Simulation summary

## Fe₃Co (P4/nmm, #129)
r2SCAN meta-GGA results
small-sphere absorption in water over the 400–700 nm range: 15 μm²/μm³
small-sphere absorption in water over the 700–1350 nm range: 5.5 μm²/μm³